1. InNHCl(0001) slab [P-3m1, No. 164]: HSE06, as a correction to r2SCAN+rVV10 ionisation energy by HSE06 8.04 eV, electron affinity by HSE06 at the most stable face 4.85 eV
2. MgTe2 [Pnnm, No. 58]: G0W0 from r2SCAN (with r2SCAN's spin-orbit coupling added) computed least direct gap by G0W0 with spin-orbit coupling 1.80 eV, computed excess of the least direct gap over the band gap by G0W0 with spin-orbit coupling 0.01 eV